First-principles data

[r²SCAN+rVV10] vacuum-separated ZrO2 (001) slab containing 6 cation layers and constructed from the monoclinic structure (space group P21/c), 2×1, bare, 2 La for Zr and 1 O vacancy per cell (54 Å²), dopants in the cation layer just beneath the outermost one (remark: this method missed its lab check; includes a lasting rearrangement of the host; the doped film is only metastable with the dopants in the middle): La segregation energy with respect to the middle of the slab (negative values favour segregation) = -0.572 eV per La